Al1 N1 (F4̄3m) (under uniaxial tension along [100], all other stress components relaxed) was studied in r2SCAN, where its lateral strain ε_lat normal to the plane containing the load axis and [010] at 15% longitudinal tensile strain equals -3.6 %, its lateral strain ε_lat normal to the plane containing the load axis and [010] at 17.5% longitudinal tensile strain equals -3.9 % and its lateral strain ε_lat normal to the plane containing the load axis and [010] at 20% longitudinal tensile strain equals -4.2 %.

Within rev-vdW-DF2, CO₂* decomposition into CO* and O* on iridium (211) precovered with 9.1 CO nm⁻² (A = 1.09 nm²) (remark: this method missed its lab check on clean surfaces' barriers; it binds differently on the clean surface) is found to have a ΔE_TS relative to the clean surface (gas-phase reference for both) of 1.11 eV.

An F atom (in HF, which has no bond to the surface; bonded to H; accepting 2 H bonds from O, donating an H bond to O) of reacted atomic F (turned into HF (with H from the slab, with no bond to the surface)) on α-cristobalite SiO₂(101) surface with 4.9 single silanol groups per nm² (surface coverage 0.61 nm⁻²) was studied in r²SCAN on r²SCAN+rVV10 geometries (remark: other products may be lower; less sure, as electrons probably drifted into a level that the hole pulls down), where its net Bader charge of the core-ionized fluorine atom, core-hole charge included equals -0.02 e and its adsorbate's uptake of Bader electrons in response to core ionisation (overstates the charge transfer) equals 0.17.

Within LDA, an NbOI2-type monolayer of NbOCl2 (at -2% strain along the metal-oxygen chain axis with the other axis held, relaxed from a polar start) (remark: not checked against measurements; it has no polar well) is found to have a lattice parameter along the metal-oxygen chain axis of 3.745 Å, a halogen-bridged-axis lattice constant of 6.590 Å, a vertical distance between the topmost and bottommost atoms of 3.85 Å, a dimerization amplitude Δd, long minus short M–M distance across the halogen bridges of 0.782 Å, a 2D stress σ along the M–O–M chain axis, positive for tension of -3.86 N/m and an in-plane 2D stress along the halogen-bridged direction (positive = tensile) of 0.04 N/m.

perovskite SrTiO₃ with 4 Sr replaced by Na and 4 Ti by Ta in a supercell of 8 formula units (SQS, no configurational averaging, zero stress, space group: P1, pseudocubic axes: a ≤ b ≤ c) was studied in r²SCAN+rVV10 (remark: not checked against measurements), where its lattice constant a equals 3.878 Å, its cell length b equals 3.904 Å, its lattice parameter c equals 3.929 Å and its formula unit volume V_fu equals 59.49 Å³.

Within r2SCAN, a free-standing (111) nanofilm (thickness 0.87 nm) of Si2 Ti1 (Fddd) (axes labelled so that a is shortest and c longest, 14-layer slab, both surfaces Si-terminated, cut plane 0.28 Å above the next Si layer, 4.4 H atoms/nm² in an ordered overlayer on the upper surface) (remark: this method missed its lab check on elements' work functions) is found to have a (Φ_top + Φ_bottom)/2 of 4.82 eV.

Within rev-vdW-DF2, the band of the bend of GeH bonded to three Ge (4 modes per cell) at the reacting site after the step Ge-H* + MoO2Cl2 → Ge-MoO2Cl* + HCl on 2×1-reconstructed (100) face of germanium with one hydrogen atom chemisorbed on every dimer atom (simulation cell of 1.3 nm²) (remark: not checked against measurements; the product may have lower forms) is found to have an IR intensity per cell from the dynamic dipole normal to the surface of 0.7 km/mol.

Within DD-PBE0, B substituting for Si at the Σ3 (112)[1-10] symmetric tilt grain boundary in diamond-cubic Si (q = 0, areal solute density of 1 per 1.45 nm²) (remark: not checked against measurements; its zero is rough, as the thin grains aren't like the bulk; a carrier is delocalized, so it depends on the cell's size; its electronic state is unsure) is found to have an energy change on moving the solute from a substitutional site in bulk Si to the most stable segregation site of -0.21 eV.